Compound; Case; Method; Remark; Result
reaction CuCl* + Al* → AlCl* + Cu* on Al/Cu-terminated θ-CuAl2(101); -; rev-vdW-DF2; this method puts whole depositions too far uphill; ΔEr (each adsorbed species calculated separately) -0.14 eV
β-Si3N4(0001), surface coverage 6.0 NH2 nm⁻² and 6.0 NH nm⁻²; reaction N-H* + MnCp2 → N-Mn(C5H5)* + CpH (first ligand exchange), 1.50 nm² supercell; HSE06-D3(BJ)//r2SCAN+rVV10; not checked against measurements; "E(separated products) − E(separated reactants) 0.15 eV; reaction energy from separated reactants to separated products, best site found -0.52 eV; ΔE_rxn from the separated reactants to the adsorbed products, prior to desorption -0.04 eV; desorption energy of the gaseous product 0.19 eV"
otherwise adsorbate-free GaSb(110) surface; "reaction SiH3* → SiH2* + H* (decomposition of an adsorbed fragment; the group's H moves to a surface Ga atom that is two bonds from its site, and its Si atom bonds to a surface Sb atom that is bonded to its site) at two bonded surface atoms (Ga-SiH3 and Sb-H), 1.58 nm² supercell"; RPBE//r2SCAN+rVV10; not checked against measurements; "reaction energy 0.84 eV; reaction energy for forming the product at the most favorable site found 0.77 eV"
the reaction NH3* + Cl* → NH2* + HCl* on Al/Ru-terminated RuAl(110); -; RPBE//rev-vdW-DF2; not checked against measurements; ΔEr (each adsorbed species calculated separately) 1.41 eV
bare Al(111) surface; "reaction C5H5* + H* → CpH (ligand's removal by adsorbed hydrogen; following CpH → C5H5* + H*), 1.10 nm² supercell"; rev-vdW-DF2//r2SCAN+rVV10; not checked against measurements; "E_rxn to fully separated products 0.45 eV; ΔEr to the adsorbed product state, prior to desorption -0.31 eV; desorption energy of the gaseous product 0.76 eV"
amorphous Si28B24N54C8H10 cell representing SiBCN with 8 at.% H; reaction Si-C + CH3OH → Si-OCH3 + H-C of one molecule with one Si-C bond, attack on Si bonded to 3 N and 1 C, cleaving one 1.93 Å bond to C that carries 2 B and 2 Si, at 95°, 112° and 129° to that bond, site chosen for low TS energy; PBE0-D3(BJ) on r2SCAN+rVV10 geometries; "the same calculation in r2SCAN+rVV10 missed its lab check on reaction energies; the glass is a bond-switching model; other bonds change too; this glass's gap and easiest reactions may be those of defects"; reaction energy relative to the gas-phase molecule and the pristine glass (negative = exothermic) -0.61 eV
dissociation of adsorbed HCHO to adsorbed CH2 and O on Rh(111) with 1.9 preadsorbed acetylacetonate ligands per nm²; 1.57 nm² cell, acac: acetylacetonate; RPBE//rev-vdW-DF2; not checked against measurements; ΔEr (each adsorbed species calculated separately) 0.13 eV
amorphous Ta2O5 with 4.7 OH per nm²; "reaction O-Zr(C5H5)(NMe2)2* + H2O → O-Zr(C5H5)(NMe2)(OH)* + HNMe2 (co-reactant's ligand exchange; following O-H* + ZrCp(NMe2)3 → O-Zr(C5H5)(NMe2)2* + HNMe2; the grafted Zr is bonded to one O of the surface; one surface proton has also moved), 1.27 nm² cell"; HSE06-D3(BJ)//r2SCAN+rVV10; "not checked against measurements; one patch of a glass that a learned potential made; other bonds change too; the starting surface has a lower form"; "E(separated products) − E(separated reactants) -1.62 eV; ΔE_rxn from the separated reactants to the adsorbed products, prior to desorption -2.34 eV; desorption energy of the gaseous product 0.73 eV"
the reaction CH3CHOH* → CH3COH* + H* on Pt(111); -; RPBE//rev-vdW-DF2; not checked against measurements; ΔEr (each adsorbed species calculated separately) -0.32 eV
surface reaction (CH3)3CNH2(a) → (CH3)3CNH(a) + H(a) on the Al termination of Al3Ta(110) in the presence of 17.2 preadsorbed Al atoms per nm²; supercell area of 1.4 nm²; optB88-vdW//rev-vdW-DF2; not checked against measurements; ΔEr (each adsorbed species calculated separately) -0.43 eV
surface reaction SiH4* + F* → SiH3* + HF* on an Si/Ti-terminated C54-TiSi2(131) slab in the a < b < c axis setting; -; RPBE//rev-vdW-DF2; not checked against measurements; ΔEr (each adsorbed species calculated separately) 0.80 eV
reaction ZrCp2* + H* → Zr(Cp)* + CpH* on Al-terminated D023-ZrAl3(110); -; r2SCAN+rVV10//rev-vdW-DF2; this method puts whole depositions too far uphill; ΔEr (each adsorbed species calculated separately) -0.14 eV
CHCHC(ads) → CCHC(ads) + H(ads) on HfSi(210) (Si termination, b < c < a setting); -; r2SCAN+rVV10//rev-vdW-DF2; not checked against measurements; ΔEr (each adsorbed species calculated separately) 0.67 eV
clean InAs(111)B-(2×2) surface; reaction Ga(C2H5)3(g) → Ga(C2H5)2* + C2H5* (dissociative adsorption) at two atoms of one trimer (bare As and bare As), 1.92 nm² supercell; RPBE//r2SCAN+rVV10; "not checked against measurements; other bonds change too"; reaction energy from separated reactants to product 0.93 eV
formation of cyclo[CH2CH2CH2CH2CHCH]* and H* from cyclo[CH2CH2CH2CH2CH2CH]* on the Ti5Si3(0001) facet with Si/Ti termination; -; optB88-vdW//rev-vdW-DF2; "not checked against measurements; the program warned about an electronic state"; ΔEr (each adsorbed species calculated separately) -0.67 eV
the reaction Ir(cyclo[C(CH2)CHCHCHCH])(cod)* → Ir(cod)* + cyclo[C(CH2)CHCHCHCH]* on Ir(100); cod: 1,5-cyclooctadiene; optB88-vdW//rev-vdW-DF2; "this method puts whole depositions too far uphill; an adsorbate's ring lies on the surface, and has nearly left its metal"; ΔEr (each adsorbed species calculated separately) -1.11 eV